At the r²SCAN level, Zn_Al near the a-Al2O3/a-InGaZn4O7 interface (a-Al2O3 side, 1.9 Å from interface 2, site with 5 O nearest neighbors) (remark: one site in one model; the glass itself may hold the carrier; involves a charge at which the stack's own anions bond to each other; not converged with the cell's size; the same calculation in HSE06 missed its lab check) shows a thermodynamic charge-state transition energy (+1/-1) measured from the valence band top of amorphous InGaZn4O7 of 0.05 eV.
According to HISS, W_Zn + H near the interface of amorphous HfO2 on amorphous InGaZn4O7 (0.3 Å from interface 1 on the amorphous HfO2 side) (remark: one site in one model; one charge is only metastable; the passivant doesn't stay bonded at the defect; includes a wider rearrangement of the stack; the same calculation in HSE06 missed its lab check) has a thermodynamic charge-state transition energy (+4/+3) measured from the valence band top of amorphous InGaZn4O7 of 4.56 eV.